Computed values

Crystal, Case, Functional, Remark, "Ge 3d5/2 CLS in the initial-state approximation, relative to the substrate peak [eV]"
"bare Si0.5Ge0.5(100), with buckled dimers (p(2×2))", "surface Ge atom (bonded to 2 Ge and Si, and to W of the adsorbate; 0.5 Å below the adsorbate-free surface's top heavy atom) beside reacted WF6 (split into F5W (on Ge and Si) and F (on Si)), coverage 0.82 per nm²", r2SCAN ΔSCF on r2SCAN+rVV10 geometries, "its lab check passed, but had no case like this; one random arrangement of the alloy; a 3p hole stands in for the 3d one; other products may be lower", 0.26